Li4OsIr (P63/mmc)
functional: r2SCAN
magnetization M: 0.00 μB/atom

TiMnCuBe3 (R3m)
functional: r2SCAN
magnetization M: 0.00 μB/atom

NiZnSb (F-43m)
functional: r2SCAN
magnetization M: 0.00 μB/atom

Mn5GeTe3 (P4/nmm, tetragonal)
functional: r2SCAN+rVV10
magnetization M: 0.00 μB/atom

CoCeSi2 (Cmcm, orthorhombic)
functional: r2SCAN
magnetization M: 0.00 μB/atom

Zn3PtPdK (P-6m2, hexagonal)
functional: r2SCAN
magnetization M: 0.00 μB/atom

LiCs2As7 (P21, monoclinic)
functional: r2SCAN+rVV10
magnetization M: 0.00 μB/atom

GaZn2Ge2As5 (C2, monoclinic)
functional: r2SCAN
magnetization M: 0.00 μB/atom

TiCoLiBr6 (C2, monoclinic)
functional: r2SCAN+U
remark: the magnetic order is undecided
magnetization M: 0.00 μB/atom

GaAlO3 (R-3)
functional: PBE
magnetization M: 0.00 μB/atom

Cd2AgTlSe4 (Pmn21, orthorhombic)
functional: r2SCAN+rVV10
magnetization M: 0.00 μB/atom

AuCa2C2 (C2/m, monoclinic)
functional: PBE
magnetization M: 0.00 μB/atom